- SnSO4 (Pnma): DFT-r2SCAN ε∞ 3.40
- BaCN2 (I4/mcm): DFT-r2SCAN ε∞ 3.70, min. optical phonon freq. (Γ point) 91 cm⁻¹, wavenumber of the highest vibrational mode at the Brillouin zone center with TO–LO splitting 2080 cm⁻¹, average frequency ω_avg of the polar lattice vibrations 156 cm⁻¹
- La4O15SrTi4 (P-3c1): DFT-PBEsol ε∞ 6.14, min. optical phonon freq. (Γ point) 46 cm⁻¹, wavenumber of the highest vibrational mode at the Brillouin zone center with TO–LO splitting 776 cm⁻¹, average frequency ω_avg of the polar lattice vibrations 122 cm⁻¹
- F2O4SSn2 (C2/c): DFT-r2SCAN ε∞ 3.52
- BaLu2S4 (P2/m): DFT-r2SCAN ε∞ 4.91, frequency of the lowest-lying optical mode 54 cm⁻¹, phonon ω_max 320 cm⁻¹
- BiBr2F (Cmcm): DFT-r2SCAN ε∞ 5.88
- AgAsK2 (Cmcm): DFT-r2SCAN ε∞ 6.27
- TiCrRu2As2 (R3m): DFT-r2SCAN ε∞ 31.03, frequency of the lowest-lying optical mode 108 cm⁻¹, wavenumber of the highest vibrational mode at the Brillouin zone center with TO–LO splitting 330 cm⁻¹, greatest of the three principal refractive indices 5.76, average transverse effective charge of ruthenium -7.50 e
- CuLiO2 (C2/m): DFT-r2SCAN ε∞ 6.50, frequency of the lowest-lying optical mode 150 cm⁻¹, wavenumber of the highest vibrational mode at the Brillouin zone center with TO–LO splitting 727 cm⁻¹, frequency of Li vibrating in phase with its periodic images 315 cm⁻¹
- CsNaP2Pd (Cmcm): DFT-r2SCAN ε∞ 8.65
- Ac3AlS6 (Cmc2_1): DFT-r2SCAN ε∞ 4.94, min. optical phonon freq. (Γ point) 49 cm⁻¹, wavenumber of the highest vibrational mode at the Brillouin zone center with TO–LO splitting 454 cm⁻¹, average frequency ω_avg of the polar lattice vibrations 144 cm⁻¹
- O6WY2 (P2_12_12_1): DFT-r2SCAN ε∞ 4.28, frequency of the lowest-lying optical mode 35 cm⁻¹, wavenumber of the highest vibrational mode at the Brillouin zone center with TO–LO splitting 842 cm⁻¹
- Li2MoO4 (C2/c): DFT-r2SCAN ε∞ 4.00
- B2F7Rb (Cm): DFT-r2SCAN ε∞ 1.72
- Cu2P2Th (P-3m1): DFT-r2SCAN ε∞ 20.85, min. optical phonon freq. (Γ point) 85 cm⁻¹, wavenumber of the highest vibrational mode at the Brillouin zone center with TO–LO splitting 336 cm⁻¹
- AsAuNa2 (Cmcm): DFT-r2SCAN ε∞ 13.19